When a free pair of neutral hydrogen and hafnium atoms (lowest-energy electronic state found) is calculated with scalar-relativistic r²SCAN, the highest occupied orbital eigenvalue εH at 0.07 Å is -4.55 eV, the highest occupied orbital eigenvalue εH at 0.1 Å is -4.57 eV, the highest occupied orbital eigenvalue εH at 0.125 Å is -4.54 eV, the highest occupied orbital eigenvalue εH at 0.15 Å is -4.47 eV, the highest occupied orbital eigenvalue εH at 0.2 Å is -4.36 eV and the highest occupied orbital eigenvalue εH at 0.25 Å is -4.18 eV. When a free pair of neutral palladium and cadmium atoms (lowest-energy electronic state found) is calculated with scalar-relativistic r²SCAN, the highest occupied orbital eigenvalue εH at 0.8 Å is -6.00 eV, the highest occupied orbital eigenvalue εH at 0.9 Å is -6.39 eV, the highest occupied orbital eigenvalue εH at 1 Å is -5.61 eV, the highest occupied orbital eigenvalue εH at 1.1 Å is -5.28 eV, the highest occupied orbital eigenvalue εH at 1.2 Å is -4.59 eV and the highest occupied orbital eigenvalue εH at 1.3 Å is -4.29 eV. When a free pair of neutral silicon and tin atoms (lowest-energy electronic state found) is calculated with scalar-relativistic r²SCAN (remark: the basis may hold a barely bound electron too tightly), the highest occupied orbital eigenvalue εH at 0.45 Å is -0.96 eV. When an isolated pair of neutral Mg and Os atoms (lowest electronic state found) is calculated with scalar-relativistic r²SCAN, the highest occupied orbital eigenvalue εH at 1.2 Å is -3.74 eV, the highest occupied orbital eigenvalue εH at 1.3 Å is -3.53 eV, the highest occupied orbital eigenvalue εH at 1.4 Å is -4.09 eV, the highest occupied orbital eigenvalue εH at 1.5 Å is -3.87 eV, the highest occupied orbital eigenvalue εH at 1.6 Å is -3.60 eV and the highest occupied orbital eigenvalue εH at 1.8 Å is -3.15 eV. When an isolated pair of neutral C and S atoms (lowest electronic state found) is calculated with scalar-relativistic r²SCAN, the highest occupied orbital eigenvalue εH at 0.35 Å is -3.66 eV, the highest occupied orbital eigenvalue εH at 0.4 Å is -3.71 eV, the highest occupied orbital eigenvalue εH at 0.45 Å is -3.69 eV, the highest occupied orbital eigenvalue εH at 0.5 Å is -3.65 eV, the highest occupied orbital eigenvalue εH at 0.6 Å is -3.53 eV and the highest occupied orbital eigenvalue εH at 0.7 Å is -3.48 eV. We ran scalar-relativistic r²SCAN on an isolated pair of neutral Se and Sb atoms (lowest electronic state found) and found that its highest occupied orbital eigenvalue εH at 0.3 Å is -3.18 eV, its highest occupied orbital eigenvalue εH at 0.35 Å is -2.09 eV, its highest occupied orbital eigenvalue εH at 0.4 Å is -1.44 eV, its highest occupied orbital eigenvalue εH at 0.45 Å is -3.12 eV, its highest occupied orbital eigenvalue εH at 0.5 Å is -3.13 eV and its highest occupied orbital eigenvalue εH at 0.6 Å is -2.83 eV. When a free pair of neutral tellurium and rhenium atoms (lowest-energy electronic state found) is calculated with scalar-relativistic r²SCAN, the highest occupied orbital eigenvalue εH at 1.5 Å is -4.72 eV, the highest occupied orbital eigenvalue εH at 1.6 Å is -4.34 eV, the highest occupied orbital eigenvalue εH at 1.8 Å is -3.95 eV, the highest occupied orbital eigenvalue εH at 2 Å is -4.58 eV, the highest occupied orbital eigenvalue εH at 2.2 Å is -4.78 eV and the highest occupied orbital eigenvalue εH at 2.4 Å is -4.96 eV. We ran scalar-relativistic r²SCAN on a free pair of neutral germanium and lanthanum atoms (lowest-energy electronic state found) and found that its highest occupied orbital eigenvalue εH at 0.3 Å is -2.88 eV, its highest occupied orbital eigenvalue εH at 0.35 Å is -1.95 eV, its highest occupied orbital eigenvalue εH at 0.4 Å is -3.47 eV, its highest occupied orbital eigenvalue εH at 0.45 Å is -3.69 eV, its highest occupied orbital eigenvalue εH at 0.5 Å is -2.92 eV and its highest occupied orbital eigenvalue εH at 0.6 Å is -3.13 eV. When a free pair of neutral xenon and hafnium atoms (lowest-energy electronic state found) is calculated with scalar-relativistic r²SCAN, the highest occupied orbital eigenvalue εH at 2.6 Å is -3.42 eV, the highest occupied orbital eigenvalue εH at 2.8 Å is -3.47 eV, the highest occupied orbital eigenvalue εH at 3 Å is -3.51 eV, the highest occupied orbital eigenvalue εH at 3.25 Å is -3.55 eV and the highest occupied orbital eigenvalue εH at 3.5 Å is -3.59 eV. We ran scalar-relativistic r²SCAN on a free pair of neutral beryllium and tin atoms (lowest-energy electronic state found) and found that its highest occupied orbital eigenvalue εH at 1.5 Å is -5.03 eV, its highest occupied orbital eigenvalue εH at 1.6 Å is -5.12 eV, its highest occupied orbital eigenvalue εH at 1.8 Å is -5.29 eV, its highest occupied orbital eigenvalue εH at 2 Å is -5.09 eV and its highest occupied orbital eigenvalue εH at 2.2 Å is -4.88 eV. When a free pair of neutral aluminum and vanadium atoms (lowest-energy electronic state found) is calculated with scalar-relativistic r²SCAN, the highest occupied orbital eigenvalue εH at 1 Å is -3.14 eV, the highest occupied orbital eigenvalue εH at 1.1 Å is -3.19 eV, the highest occupied orbital eigenvalue εH at 1.2 Å is -2.87 eV, the highest occupied orbital eigenvalue εH at 1.3 Å is -3.46 eV, the highest occupied orbital eigenvalue εH at 1.4 Å is -3.50 eV and the highest occupied orbital eigenvalue εH at 1.5 Å is -3.65 eV. We ran scalar-relativistic r²SCAN on an isolated pair of neutral Sr and Ta atoms (lowest electronic state found) and found that its highest occupied orbital eigenvalue εH at 1.4 Å is -2.96 eV, its highest occupied orbital eigenvalue εH at 1.5 Å is -2.84 eV, its highest occupied orbital eigenvalue εH at 1.6 Å is -2.74 eV, its highest occupied orbital eigenvalue εH at 1.8 Å is -3.08 eV, its highest occupied orbital eigenvalue εH at 2 Å is -3.40 eV and its highest occupied orbital eigenvalue εH at 2.2 Å is -3.15 eV. When a free pair of neutral technetium and osmium atoms (lowest-energy electronic state found) is calculated with scalar-relativistic r²SCAN, the highest occupied orbital eigenvalue εH at 0.35 Å is -3.52 eV, the highest occupied orbital eigenvalue εH at 0.4 Å is -3.32 eV, the highest occupied orbital eigenvalue εH at 0.45 Å is -3.70 eV, the highest occupied orbital eigenvalue εH at 0.5 Å is -3.64 eV, the highest occupied orbital eigenvalue εH at 0.6 Å is -2.60 eV and the highest occupied orbital eigenvalue εH at 0.7 Å is -4.11 eV. When an isolated pair of neutral Ag and In atoms (lowest electronic state found) is calculated with scalar-relativistic r²SCAN, the highest occupied orbital eigenvalue εH at 1.4 Å is -4.18 eV, the highest occupied orbital eigenvalue εH at 1.5 Å is -3.95 eV, the highest occupied orbital eigenvalue εH at 1.6 Å is -4.00 eV, the highest occupied orbital eigenvalue εH at 1.8 Å is -4.18 eV, the highest occupied orbital eigenvalue εH at 2 Å is -4.29 eV and the highest occupied orbital eigenvalue εH at 2.2 Å is -4.35 eV. We ran scalar-relativistic r²SCAN on a free pair of neutral potassium and barium atoms (lowest-energy electronic state found) and found that its highest occupied orbital eigenvalue εH at 0.25 Å is -5.16 eV, its highest occupied orbital eigenvalue εH at 0.3 Å is -4.83 eV, its highest occupied orbital eigenvalue εH at 0.35 Å is -4.01 eV, its highest occupied orbital eigenvalue εH at 0.4 Å is -3.98 eV, its highest occupied orbital eigenvalue εH at 0.45 Å is -3.85 eV and its highest occupied orbital eigenvalue εH at 0.5 Å is -3.36 eV. We ran scalar-relativistic r²SCAN on a free pair of neutral magnesium and platinum atoms (lowest-energy electronic state found) and found that its highest occupied orbital eigenvalue εH at 2 Å is -4.10 eV and its highest occupied orbital eigenvalue εH at 2.2 Å is -4.11 eV. We ran scalar-relativistic r²SCAN on a free pair of neutral chromium and palladium atoms (lowest-energy electronic state found) and found that its highest occupied orbital eigenvalue εH at 0.25 Å is -1.32 eV, its highest occupied orbital eigenvalue εH at 0.3 Å is -4.12 eV, its highest occupied orbital eigenvalue εH at 0.35 Å is -3.73 eV, its highest occupied orbital eigenvalue εH at 0.4 Å is -3.79 eV, its highest occupied orbital eigenvalue εH at 0.45 Å is -4.12 eV and its highest occupied orbital eigenvalue εH at 0.5 Å is -3.79 eV. When a free pair of neutral carbon and germanium atoms (lowest-energy electronic state found) is calculated with scalar-relativistic r²SCAN, the highest occupied orbital eigenvalue εH at 0.9 Å is -8.23 eV, the highest occupied orbital eigenvalue εH at 1 Å is -8.35 eV, the highest occupied orbital eigenvalue εH at 1.1 Å is -7.97 eV, the highest occupied orbital eigenvalue εH at 1.2 Å is -7.54 eV, the highest occupied orbital eigenvalue εH at 1.3 Å is -7.17 eV and the highest occupied orbital eigenvalue εH at 1.4 Å is -6.82 eV. We ran scalar-relativistic r²SCAN on an isolated pair of neutral Ca and Ag atoms (lowest electronic state found) and found that its highest occupied orbital eigenvalue εH at 0.6 Å is -2.33 eV, its highest occupied orbital eigenvalue εH at 0.7 Å is -2.70 eV, its highest occupied orbital eigenvalue εH at 0.8 Å is -2.71 eV, its highest occupied orbital eigenvalue εH at 0.9 Å is -2.81 eV, its highest occupied orbital eigenvalue εH at 1 Å is -2.89 eV and its highest occupied orbital eigenvalue εH at 1.1 Å is -2.91 eV. When a free pair of neutral zirconium and palladium atoms (lowest-energy electronic state found) is calculated with scalar-relativistic r²SCAN, the highest occupied orbital eigenvalue εH at 0.7 Å is -4.09 eV, the highest occupied orbital eigenvalue εH at 0.8 Å is -3.97 eV, the highest occupied orbital eigenvalue εH at 0.9 Å is -3.84 eV, the highest occupied orbital eigenvalue εH at 1 Å is -3.86 eV, the highest occupied orbital eigenvalue εH at 1.1 Å is -3.87 eV and the highest occupied orbital eigenvalue εH at 1.2 Å is -3.85 eV. When a free pair of neutral oxygen and vanadium atoms (lowest-energy electronic state found) is calculated with scalar-relativistic r²SCAN, the highest occupied orbital eigenvalue εH at 0.9 Å is -3.18 eV, the highest occupied orbital eigenvalue εH at 1 Å is -3.16 eV, the highest occupied orbital eigenvalue εH at 1.1 Å is -3.24 eV, the highest occupied orbital eigenvalue εH at 1.2 Å is -3.49 eV, the highest occupied orbital eigenvalue εH at 1.3 Å is -3.83 eV and the highest occupied orbital eigenvalue εH at 1.4 Å is -4.18 eV. We ran scalar-relativistic r²SCAN on a free pair of neutral phosphorus and rhenium atoms (lowest-energy electronic state found) and found that its highest occupied orbital eigenvalue εH at 1.2 Å is -4.49 eV, its highest occupied orbital eigenvalue εH at 1.3 Å is -4.22 eV, its highest occupied orbital eigenvalue εH at 1.4 Å is -4.98 eV, its highest occupied orbital eigenvalue εH at 1.5 Å is -5.21 eV, its highest occupied orbital eigenvalue εH at 1.6 Å is -5.31 eV and its highest occupied orbital eigenvalue εH at 1.8 Å is -5.40 eV. When an isolated pair of neutral H and Sn atoms (lowest electronic state found) is calculated with scalar-relativistic r²SCAN, the highest occupied orbital eigenvalue εH at 0.05 Å is -5.77 eV, the highest occupied orbital eigenvalue εH at 0.07 Å is -5.75 eV, the highest occupied orbital eigenvalue εH at 0.1 Å is -5.72 eV, the highest occupied orbital eigenvalue εH at 0.125 Å is -5.71 eV, the highest occupied orbital eigenvalue εH at 0.15 Å is -5.70 eV and the highest occupied orbital eigenvalue εH at 0.2 Å is -5.69 eV. We ran scalar-relativistic r²SCAN on a free pair of neutral manganese and xenon atoms (lowest-energy electronic state found) and found that its highest occupied orbital eigenvalue εH at 3.5 Å is -4.26 eV and its highest occupied orbital eigenvalue εH at 3.75 Å is -4.38 eV.